Relaxed structures from a DFT study of these cases:
- an S vacancy with added Cl near the interface of amorphous HfO2 on monolayer WS2
- an S vacancy near the interface of amorphous HfO2 on monolayer WS2

They can include metastable forms and reference structures, such as a clean host or a free molecule. Learned potentials proposed many of the starting structures, and made any amorphous part.

A periodic cell (ClH8Hf46O96S31W16, charge -2, net moment 1 μB), relaxed in r2SCAN+rVV10:
198
Lattice="12.6808 0 0 0 10.9819 0 0 0 19.6542" pbc="T T T"
S 6.868 1.527 1.317
S 5.246 4.28 1.397
S 8.462 4.25 1.436
S 6.854 7.012 1.422
S 10.039 6.997 1.445
S 8.477 9.777 1.399
S 0.517 1.527 1.496
S 3.691 1.516 1.453
S 10.044 1.527 1.475
S 2.078 4.274 1.497
S 11.613 4.254 1.49
S 0.517 7.019 1.476
S 3.66 7.051 1.477
S 2.108 9.783 1.478
S 5.258 9.818 1.461
S 11.636 9.775 1.458
W 8.365 0.59 2.925
W 6.805 3.32 2.896
W 2.111 0.62 3.047
W 11.606 0.6 3.045
W 5.375 0.678 2.975
W 10.003 3.342 3.042
W 3.705 3.357 3.008
W 2.107 6.109 3.047
W 5.269 6.102 2.989
W 8.428 6.089 2.989
W 11.611 6.097 3.036
W 0.526 8.849 3.032
W 10.03 8.844 2.989
W 3.7 8.876 3.036
W 6.867 8.865 2.963
W 0.511 3.35 3.07
S 5.311 4.236 4.536
S 8.349 4.213 4.539
S 6.852 7.035 4.537
S 8.401 9.79 4.52
S 0.502 1.511 4.614
S 3.774 1.533 4.565
S 9.901 1.482 4.584
S 2.138 4.267 4.609
S 11.584 4.274 4.612
S 0.522 7.017 4.604
S 3.723 7.028 4.587
S 9.989 7.013 4.561
S 11.602 9.734 4.57
S 2.116 9.771 4.609
S 5.346 9.84 4.558
Cl 6.517 1.717 6.32
H 10.627 7.346 6.875
H 7.7 10.964 6.958
O 1.725 1.917 7.237
O 11.4 2.527 7.306
H 8.519 3.28 7.265
O 11.232 10.587 7.329
H 5.55 5.391 7.393
O 11.445 7.42 7.386
O 8.533 10.694 7.375
Hf 10.066 1.147 7.59
O 0.834 4.704 7.622
O 5.928 6.266 7.578
O 2.871 6.618 7.576
O 4.51 3.865 7.761
O 3.544 9.702 7.862
O 1.151 9.651 8.036
O 8.611 2.779 8.092
Hf 2.821 4.747 8.237
Hf 0.341 2.787 8.346
Hf 2.296 0.405 8.354
O 4.295 1.015 8.412
O 10.313 4.943 8.435
O 6.788 8.955 8.489
Hf 11.889 9.185 8.461
Hf 5.709 2.51 8.561
Hf 12.059 5.762 8.609
Hf 2.515 8.13 8.713
Hf 5.191 10.152 8.906
O 0.565 7.419 9.148
O 6.732 0.602 9.276
O 0.299 1.062 9.342
Hf 6.443 7.039 9.257
O 9.937 8.752 9.428
Hf 8.36 10.017 9.402
O 9.802 0.62 9.501
O 6.723 4.229 9.507
O 8.322 6.33 9.46
O 2.274 3.169 9.55
Hf 8.85 4.303 9.636
O 4.529 8.017 9.634
O 12.651 4.203 10.02
O 2.849 5.595 10.105
O 2.385 0.069 10.367
O 12.368 9.618 10.415
O 11.408 6.482 10.475
O 5.18 2.461 10.552
O 10.413 3.13 10.618
O 5.027 10.506 10.842
O 2.312 8.203 10.88
O 7.669 8.48 10.851
O 5.765 6.141 11.045
Hf 9.432 7.276 10.955
O 7.833 2.606 11.077
Hf 0.403 0.442 11.232
Hf 0.127 7.837 11.241
Hf 9.568 1.508 11.347
O 8.133 10.869 11.328
Hf 6.351 1.026 11.418
Hf 2.036 3.991 11.359
O 9.49 5.27 11.44
Hf 3.871 6.811 11.381
Hf 6.06 4.087 11.506
Hf 11.42 4.635 11.674
Hf 3.266 10.065 11.882
O 0.723 5.507 11.997
O 1.008 2.263 12.094
O 4.06 4.383 12.183
O 10.857 8.194 12.158
O 11.29 0.705 12.26
O 4.534 8.505 12.486
O 1.309 10.192 12.55
Hf 7.489 9.257 12.762
O 7.391 4.638 13.031
O 8.499 7.347 12.999
O 3.741 0.495 13.123
O 6.049 2.406 13.051
O 0.716 7.862 13.114
O 2.984 6.55 13.247
O 6.387 10.854 13.2
O 9.048 1.643 13.335
O 11.544 3.55 13.4
O 9.181 9.781 13.546
O 1.997 4.005 13.646
O 11.424 6.119 13.704
Hf 1.014 6.046 14.045
Hf 10.278 7.903 14.082
Hf 10.41 0.314 14.18
Hf 0.563 2.563 14.155
O 5.252 5.942 14.203
Hf 7.756 2.977 14.279
Hf 3.851 4.467 14.418
Hf 7.292 6.239 14.393
Hf 4.302 7.763 14.368
O 6.451 8.288 14.421
Hf 0.839 9.419 14.44
Hf 5.127 0.851 14.457
O 11.477 9.535 14.6
O 0.941 0.513 14.698
O 2.796 9.062 14.873
O 4.016 2.497 15.101
Hf 10.792 4.746 15.211
O 9.233 6.147 15.153
O 11.673 1.733 15.37
O 0.171 4.524 15.351
O 0.615 7.495 15.449
O 9.411 3.242 15.475
O 7.053 4.492 15.511
O 2.631 5.721 15.53
O 6.763 1.759 15.556
O 4.962 10.235 15.67
O 9.413 0.502 15.847
O 9.137 8.686 15.913
O 1.506 2.572 16.118
O 4.492 7.751 16.391
O 11.22 6.512 16.464
O 7.091 6.884 16.48
O 4.532 4.472 16.597
Hf 6.347 8.85 16.619
Hf 0.525 0.698 16.744
O 0.88 9.646 16.691
Hf 3.15 9.481 16.879
Hf 10.455 2.061 17.062
Hf 3.478 2.459 17.078
Hf 9.397 7.085 17.134
O 11.064 4.054 17.187
O 7.314 10.499 17.191
O 2.594 0.507 17.289
Hf 0.471 3.961 17.319
Hf 6.438 5.037 17.331
Hf 0.061 7.699 17.305
O 11.307 0.1 17.433
Hf 9.487 10.157 17.404
Hf 6.977 1.527 17.535
Hf 3.047 5.957 17.478
O 2.308 7.883 17.823
O 5.027 1.553 17.892
O 0.864 5.893 17.897
O 12.475 2.19 18.029
O 10.821 8.446 17.961
O 7.076 3.411 18.14
O 2.495 3.969 18.066
O 8.984 1.245 18.212
O 8.397 5.631 18.232
O 4.905 9.376 18.154
O 8.149 8.464 18.262
O 4.916 6.053 18.514
H 5.107 10.196 18.627
H 8.755 4.886 18.729
H 5.078 6.786 19.12
H 7.99 8.286 19.196

A periodic cell (ClH8Hf46O96S31W16, charge -1), relaxed in r2SCAN+rVV10:
198
Lattice="12.6808 0 0 0 10.9819 0 0 0 19.6542" pbc="T T T"
S 1.515 1.459 1.437
S 11.041 6.918 1.447
S 3.12 9.681 1.442
S 12.644 9.687 1.434
S 7.784 1.44 1.542
S 4.701 1.489 1.476
S 11.037 1.469 1.469
S 9.436 4.179 1.489
S 12.646 4.187 1.481
S 1.556 6.916 1.489
S 7.835 6.959 1.488
S 9.451 9.713 1.464
S 3.171 4.178 1.578
S 6.214 4.18 1.575
S 4.678 6.978 1.554
S 6.268 9.775 1.56
W 3.115 0.548 2.936
W 9.467 0.543 3.028
W 12.624 0.531 3.013
W 11.043 3.289 3.048
W 9.442 6.031 3.024
W 12.635 6.022 3.036
W 1.537 8.771 3.016
W 11.056 8.768 2.988
W 1.533 3.258 3.062
W 7.863 3.295 3.075
W 3.124 6.038 3.108
W 6.276 6.066 3.086
W 4.677 8.813 3.08
W 7.876 8.793 3.053
W 6.167 0.608 3.159
W 4.691 3.183 3.179
S 1.563 1.411 4.569
S 11.037 1.444 4.604
S 7.906 1.461 4.624
S 9.464 4.217 4.615
S 12.628 4.2 4.609
S 11.029 6.947 4.557
S 1.516 6.964 4.624
S 7.889 6.969 4.617
S 9.491 9.677 4.556
S 12.634 9.673 4.555
S 3.1 9.762 4.596
S 3.096 4.186 4.682
S 6.31 4.241 4.651
S 4.7 6.983 4.659
S 6.282 9.701 4.66
Cl 5.025 1.635 5.194
H 8.945 10.078 6.684
H 11.261 7.426 6.903
H 8.929 3.386 7.16
O 2.426 2.033 7.273
O 11.819 10.633 7.282
O 11.974 2.566 7.388
H 6.224 5.419 7.403
O 12.092 7.495 7.392
O 9.065 10.752 7.363
Hf 10.644 1.174 7.533
O 1.51 4.742 7.636
O 6.641 6.285 7.553
O 3.573 6.596 7.635
O 5.251 3.86 7.807
O 4.234 9.764 7.846
O 8.861 2.799 7.933
O 1.834 9.746 7.993
Hf 3.021 0.494 8.342
O 5.08 1.067 8.312
Hf 3.514 4.705 8.268
Hf 0.967 2.833 8.373
O 10.942 4.965 8.374
Hf 12.582 9.269 8.427
O 7.487 8.942 8.499
Hf 0.031 5.801 8.588
Hf 6.508 2.568 8.658
Hf 3.186 8.185 8.657
Hf 5.902 10.178 8.868
O 1.232 7.479 9.098
O 7.422 0.651 9.261
O 0.963 1.083 9.321
Hf 7.123 7.007 9.271
O 10.381 0.708 9.439
O 9.036 6.406 9.443
O 10.628 8.824 9.433
Hf 9.021 10.034 9.414
O 2.912 3.18 9.604
O 7.393 4.388 9.572
Hf 9.526 4.373 9.627
O 5.22 8.051 9.597
O 0.537 4.241 9.945
O 3.61 5.548 10.157
O 3.09 0.158 10.348
O 0.371 9.673 10.387
O 5.877 2.518 10.533
O 12.103 6.524 10.465
O 11.05 3.171 10.601
O 2.989 8.269 10.798
O 5.718 10.542 10.804
O 8.362 8.515 10.87
O 8.486 2.634 11.023
Hf 10.131 7.33 10.961
O 6.428 6.202 11.114
Hf 1.093 0.498 11.216
Hf 0.807 7.903 11.204
Hf 10.236 1.543 11.33
Hf 4.543 6.931 11.329
O 8.802 10.905 11.328
Hf 7.029 1.047 11.44
Hf 2.84 3.992 11.444
O 10.171 5.314 11.403
Hf 6.763 4.142 11.566
Hf 12.114 4.658 11.659
Hf 3.961 10.151 11.875
O 1.43 5.445 11.986
O 1.709 2.288 12.11
O 11.965 0.737 12.221
O 11.559 8.239 12.155
O 4.793 4.259 12.276
O 5.174 8.573 12.507
O 2.001 10.222 12.52
Hf 8.18 9.273 12.782
O 8.119 4.662 13.045
O 9.203 7.371 13.011
O 4.463 0.589 13.08
O 6.776 2.421 13.051
O 1.435 7.873 13.067
O 3.681 6.542 13.172
O 7.066 10.863 13.204
O 9.732 1.678 13.313
O 12.23 3.565 13.39
O 9.875 9.81 13.544
O 2.705 4.016 13.693
O 12.116 6.136 13.675
Hf 1.717 6.061 14.018
Hf 10.982 7.923 14.088
Hf 11.1 0.344 14.165
Hf 1.255 2.582 14.162
O 5.95 5.94 14.205
Hf 8.462 3.002 14.294
Hf 7.984 6.267 14.41
Hf 4.963 7.74 14.363
O 7.121 8.298 14.42
Hf 1.538 9.437 14.414
Hf 5.826 0.867 14.476
Hf 4.566 4.457 14.455
O 12.178 9.569 14.579
O 1.643 0.53 14.691
O 3.491 9.082 14.87
O 4.712 2.49 15.136
Hf 11.491 4.764 15.195
O 9.924 6.152 15.155
O 0.869 4.551 15.347
O 12.367 1.748 15.366
O 1.3 7.519 15.41
O 7.459 1.771 15.549
O 10.112 3.255 15.478
O 7.737 4.509 15.521
O 3.366 5.807 15.498
O 5.642 10.272 15.696
O 10.107 0.523 15.836
O 9.842 8.695 15.902
O 2.193 2.585 16.126
O 11.913 6.546 16.426
O 5.18 7.773 16.39
O 7.784 6.902 16.492
O 5.22 4.485 16.603
Hf 7.021 8.863 16.631
Hf 1.214 0.71 16.739
O 1.577 9.66 16.673
Hf 3.838 9.499 16.883
Hf 11.149 2.076 17.062
Hf 4.165 2.459 17.106
Hf 10.094 7.098 17.131
O 11.752 4.08 17.181
O 8.009 10.508 17.18
O 3.277 0.522 17.314
Hf 1.155 3.976 17.319
Hf 7.137 5.045 17.348
Hf 0.756 7.721 17.276
O 12.001 0.108 17.422
Hf 10.185 10.168 17.393
Hf 7.68 1.536 17.522
Hf 3.739 5.977 17.468
O 2.999 7.898 17.821
O 5.735 1.569 17.899
O 1.552 5.916 17.866
O 0.47 2.202 18.025
O 11.521 8.454 17.955
O 7.786 3.417 18.149
O 3.176 3.993 18.063
O 9.681 1.249 18.218
O 9.096 5.647 18.247
O 5.591 9.384 18.179
O 8.855 8.488 18.271
O 5.607 6.04 18.526
H 9.469 4.882 18.703
H 5.795 10.202 18.655
H 5.75 6.765 19.148
H 8.715 8.291 19.204

A periodic cell (ClH8Hf46O96S31W16, charge -1), relaxed in r2SCAN+rVV10:
198
Lattice="12.6808 0 0 0 10.9819 0 0 0 19.6542" pbc="T T T"
S 7.899 1.305 1.383
S 4.663 1.315 1.485
S 11.086 1.312 1.476
S 0.003 4.042 1.499
S 6.215 4.028 1.533
S 9.475 4.04 1.461
S 1.567 6.804 1.522
S 7.842 6.766 1.479
S 11.069 6.777 1.459
S 6.289 9.51 1.464
S 9.488 9.541 1.47
S 12.678 9.547 1.477
S 1.591 1.292 1.563
S 3.174 4.024 1.614
S 4.68 6.818 1.573
S 3.14 9.598 1.555
W 6.316 0.42 2.903
W 9.457 0.405 2.997
W 7.875 3.106 2.999
W 11.06 3.143 3.041
W 9.457 5.875 3.017
W 7.877 8.614 3.02
W 11.078 8.617 3.013
W 12.625 0.375 3.067
W 1.54 3.131 3.122
W 3.122 5.905 3.125
W 6.279 5.88 3.091
W 12.647 5.879 3.056
W 1.542 8.634 3.084
W 4.725 8.656 3.096
W 3.182 0.432 3.164
W 4.725 3.019 3.168
S 9.473 9.532 4.54
S 7.826 1.299 4.557
S 10.993 1.308 4.6
S 6.339 4.02 4.644
S 9.445 4.042 4.576
S 12.612 4.066 4.636
S 7.893 6.803 4.606
S 11.028 6.789 4.573
S 12.624 9.525 4.613
S 6.32 9.632 4.584
S 1.479 1.288 4.654
S 3.128 4.066 4.686
S 1.518 6.807 4.66
S 4.728 6.82 4.67
S 3.128 9.534 4.672
Cl 4.407 1.417 5.144
H 8.919 10.096 6.67
H 11.238 7.483 6.918
H 8.898 3.428 7.149
O 2.385 2.119 7.315
O 11.816 10.68 7.276
O 9.057 10.768 7.347
O 11.944 2.6 7.373
H 6.201 5.47 7.402
O 12.076 7.553 7.392
Hf 10.619 1.204 7.511
O 1.487 4.79 7.643
O 6.627 6.33 7.555
O 3.553 6.633 7.652
O 5.238 3.901 7.804
O 4.225 9.823 7.847
O 8.829 2.847 7.927
O 1.829 9.814 7.994
Hf 3.012 0.566 8.345
O 5.082 1.126 8.292
Hf 3.492 4.732 8.276
Hf 0.912 2.888 8.396
O 10.94 5.01 8.372
Hf 12.579 9.327 8.432
O 7.476 8.985 8.502
Hf 0.022 5.864 8.589
Hf 6.509 2.627 8.663
Hf 3.18 8.24 8.653
Hf 5.897 10.232 8.859
O 1.222 7.543 9.094
O 7.417 0.7 9.254
O 0.931 1.135 9.334
Hf 7.114 7.046 9.272
O 10.363 0.756 9.424
O 9.034 6.457 9.438
O 10.624 8.875 9.436
Hf 9.012 10.075 9.409
O 2.897 3.226 9.627
Hf 9.521 4.423 9.626
O 7.384 4.451 9.576
O 5.212 8.098 9.592
O 0.523 4.304 9.951
O 3.613 5.587 10.168
O 3.083 0.22 10.345
O 0.366 9.728 10.392
O 5.873 2.571 10.534
O 12.101 6.579 10.471
O 11.048 3.22 10.598
O 2.982 8.323 10.791
O 5.709 10.595 10.794
O 8.358 8.562 10.87
O 8.481 2.684 11.009
Hf 10.127 7.381 10.96
O 6.42 6.255 11.123
Hf 1.089 0.554 11.223
Hf 0.802 7.96 11.206
Hf 10.231 1.59 11.318
Hf 4.535 6.989 11.323
O 8.796 10.953 11.322
Hf 7.025 1.096 11.435
O 10.167 5.364 11.4
Hf 2.849 4.042 11.462
Hf 6.761 4.193 11.573
Hf 12.111 4.711 11.666
Hf 3.958 10.21 11.873
O 1.429 5.488 11.995
O 1.708 2.338 12.122
O 11.958 0.789 12.215
O 11.555 8.293 12.154
O 4.8 4.296 12.294
O 5.167 8.63 12.506
O 2.001 10.272 12.52
Hf 8.179 9.324 12.78
O 8.121 4.71 13.047
O 9.204 7.422 13.011
O 4.465 0.652 13.071
O 6.784 2.468 13.05
O 1.434 7.922 13.067
O 3.682 6.59 13.169
O 7.061 10.911 13.196
O 9.729 1.732 13.303
O 12.23 3.616 13.396
O 9.873 9.865 13.54
O 2.709 4.067 13.706
O 12.115 6.187 13.678
Hf 1.719 6.112 14.021
Hf 10.981 7.976 14.086
Hf 11.098 0.399 14.157
Hf 1.257 2.635 14.169
O 5.952 5.992 14.21
Hf 8.464 3.05 14.299
Hf 7.986 6.318 14.41
Hf 4.963 7.792 14.36
O 7.121 8.349 14.418
Hf 1.535 9.489 14.413
Hf 5.828 0.922 14.47
Hf 4.57 4.507 14.466
O 12.176 9.626 14.572
O 1.649 0.582 14.692
O 3.487 9.127 14.864
O 4.715 2.538 15.147
Hf 11.494 4.815 15.2
O 9.926 6.202 15.155
O 12.372 1.798 15.368
O 0.872 4.603 15.353
O 1.292 7.571 15.411
O 10.115 3.304 15.479
O 7.739 4.56 15.521
O 3.37 5.866 15.501
O 7.456 1.824 15.556
O 5.641 10.321 15.674
O 10.109 0.577 15.83
O 9.852 8.744 15.893
O 2.198 2.637 16.134
O 11.913 6.588 16.439
O 5.179 7.829 16.391
O 7.786 6.955 16.489
O 5.224 4.536 16.608
Hf 7.017 8.919 16.625
Hf 1.218 0.761 16.742
O 1.575 9.71 16.672
Hf 3.832 9.548 16.874
Hf 11.155 2.125 17.062
Hf 4.17 2.507 17.118
Hf 10.093 7.148 17.131
O 11.758 4.124 17.185
O 8.011 10.562 17.163
O 3.282 0.572 17.309
Hf 1.16 4.025 17.326
Hf 7.145 5.097 17.348
Hf 0.754 7.77 17.279
O 12.004 0.157 17.418
Hf 10.186 10.218 17.381
Hf 7.685 1.586 17.531
Hf 3.743 6.032 17.471
O 2.999 7.952 17.826
O 5.739 1.613 17.924
O 1.556 5.967 17.868
O 0.479 2.248 18.035
O 11.515 8.505 17.957
O 7.789 3.467 18.148
O 3.183 4.048 18.068
O 9.688 1.296 18.213
O 9.108 5.687 18.239
O 5.578 9.491 18.155
O 8.843 8.539 18.255
O 5.62 6.101 18.516
H 5.765 10.351 18.56
H 9.481 4.922 18.696
H 5.77 6.805 19.158
H 8.722 8.403 19.201

A periodic cell (ClH8Hf46O96S31W16, net moment 1 μB), relaxed in r2SCAN+rVV10:
198
Lattice="12.6808 0 0 0 10.9819 0 0 0 19.6542" pbc="T T T"
S 1.383 1.448 1.468
S 7.712 1.435 1.516
S 10.916 1.447 1.5
S 6.131 4.181 1.539
S 9.332 4.163 1.505
S 12.527 4.167 1.506
S 1.427 6.904 1.499
S 7.727 6.933 1.495
S 10.925 6.904 1.463
S 3.001 9.651 1.467
S 9.331 9.697 1.491
S 12.521 9.674 1.455
S 4.573 1.453 1.597
S 3.024 4.176 1.568
S 4.563 6.951 1.556
S 6.157 9.72 1.551
W 2.924 0.49 2.996
W 12.5 0.513 3.044
W 9.33 6.014 3.039
W 1.415 8.746 3.037
W 10.938 8.747 3.011
W 6.176 0.539 3.136
W 9.331 0.534 3.057
W 1.42 3.25 3.094
W 7.744 3.272 3.077
W 10.927 3.27 3.072
W 2.994 6.017 3.11
W 6.165 6.028 3.089
W 12.511 6.006 3.053
W 4.574 8.787 3.098
W 7.746 8.763 3.064
W 4.592 3.285 3.151
S 1.402 1.401 4.617
S 10.913 1.426 4.625
S 9.341 4.198 4.628
S 12.508 4.19 4.634
S 1.396 6.94 4.638
S 7.769 6.94 4.625
S 10.91 6.928 4.582
S 9.364 9.65 4.572
S 12.511 9.649 4.579
S 2.972 9.697 4.627
S 7.788 1.453 4.655
S 2.985 4.194 4.689
S 6.199 4.224 4.666
S 4.586 6.951 4.661
S 6.181 9.666 4.671
Cl 4.748 1.536 4.916
H 9.004 10.087 6.702
H 11.209 7.418 7.011
O 2.465 2.021 7.24
H 8.988 3.396 7.174
O 11.85 10.636 7.277
O 12.026 2.563 7.351
H 6.261 5.413 7.43
O 12.093 7.493 7.39
O 9.102 10.778 7.367
Hf 10.688 1.182 7.566
O 1.557 4.746 7.622
O 6.676 6.286 7.551
O 3.608 6.604 7.628
O 5.29 3.856 7.787
O 4.27 9.769 7.832
O 8.91 2.796 7.935
O 1.869 9.753 7.979
Hf 3.058 0.496 8.336
O 5.13 1.071 8.268
Hf 3.56 4.713 8.274
Hf 1.012 2.836 8.354
O 10.974 4.965 8.361
Hf 12.614 9.268 8.424
O 7.527 8.952 8.49
Hf 0.067 5.799 8.583
Hf 6.55 2.573 8.668
Hf 3.22 8.193 8.651
Hf 5.94 10.184 8.862
O 1.264 7.487 9.077
O 7.459 0.66 9.263
O 1.003 1.091 9.308
Hf 7.162 7.016 9.27
O 9.074 6.413 9.438
O 10.662 8.827 9.426
Hf 9.057 10.04 9.423
O 10.432 0.701 9.461
O 2.947 3.181 9.589
O 7.429 4.392 9.568
Hf 9.564 4.381 9.628
O 5.258 8.06 9.589
O 0.563 4.239 9.923
O 3.66 5.544 10.157
O 3.129 0.163 10.338
O 0.407 9.679 10.377
O 5.905 2.524 10.533
O 12.144 6.526 10.459
O 11.083 3.174 10.596
O 3.022 8.27 10.786
O 5.75 10.55 10.796
O 8.399 8.52 10.866
O 8.516 2.64 11.025
Hf 10.17 7.334 10.959
O 6.465 6.209 11.111
Hf 1.126 0.505 11.207
Hf 0.844 7.909 11.196
Hf 10.27 1.553 11.342
Hf 4.58 6.942 11.323
O 8.835 10.912 11.332
Hf 7.061 1.052 11.443
Hf 2.89 3.985 11.444
O 10.211 5.319 11.4
Hf 6.803 4.148 11.568
Hf 12.156 4.658 11.652
Hf 3.997 10.162 11.873
O 1.475 5.434 11.975
O 1.749 2.291 12.102
O 11.598 8.245 12.149
O 12.004 0.744 12.222
O 4.837 4.258 12.281
O 5.208 8.582 12.503
O 2.036 10.229 12.51
Hf 8.221 9.28 12.78
O 8.157 4.668 13.049
O 9.241 7.377 13.008
O 4.502 0.607 13.069
O 6.814 2.426 13.054
O 1.474 7.874 13.056
O 3.722 6.544 13.166
O 7.1 10.865 13.202
O 9.769 1.683 13.321
O 12.268 3.566 13.384
O 9.917 9.815 13.544
O 2.748 4.015 13.689
O 12.157 6.138 13.663
Hf 1.758 6.062 14.008
Hf 11.024 7.926 14.082
Hf 11.142 0.347 14.165
Hf 1.295 2.584 14.156
O 5.989 5.944 14.21
Hf 8.5 3.009 14.3
Hf 8.023 6.275 14.411
Hf 5 7.743 14.356
O 7.158 8.307 14.417
Hf 1.577 9.441 14.404
Hf 5.863 0.878 14.469
Hf 4.607 4.459 14.455
O 12.218 9.571 14.58
O 1.683 0.534 14.687
O 3.533 9.093 14.859
O 4.756 2.498 15.148
Hf 11.532 4.77 15.185
O 9.962 6.158 15.151
O 0.909 4.553 15.338
O 12.409 1.753 15.367
O 1.351 7.522 15.4
O 10.151 3.262 15.48
O 7.779 4.519 15.53
O 3.405 5.807 15.496
O 7.491 1.782 15.555
O 5.682 10.289 15.695
O 10.146 0.53 15.837
O 9.878 8.704 15.903
O 2.237 2.589 16.126
O 11.954 6.559 16.407
O 5.22 7.786 16.385
O 7.822 6.918 16.495
O 5.259 4.493 16.621
Hf 7.061 8.881 16.613
Hf 1.253 0.715 16.736
O 1.617 9.665 16.666
Hf 3.873 9.504 16.872
Hf 11.188 2.087 17.058
Hf 4.205 2.46 17.115
Hf 10.136 7.102 17.125
O 11.794 4.091 17.177
O 8.046 10.519 17.197
O 3.315 0.527 17.319
Hf 1.197 3.981 17.309
Hf 7.17 5.062 17.348
Hf 0.797 7.725 17.263
O 12.039 0.118 17.43
Hf 10.225 10.174 17.385
Hf 7.716 1.551 17.524
Hf 3.777 5.982 17.464
O 3.042 7.905 17.824
O 5.771 1.57 17.939
O 1.593 5.92 17.866
O 0.513 2.212 18.028
O 11.568 8.454 17.955
O 3.217 3.994 18.073
O 9.715 1.273 18.22
O 7.802 3.433 18.169
O 5.629 9.411 18.174
O 9.139 5.655 18.252
O 8.912 8.494 18.277
O 5.643 6.087 18.538
H 5.828 10.271 18.572
H 9.515 4.864 18.657
H 5.8 6.905 19.026
H 8.781 8.297 19.21
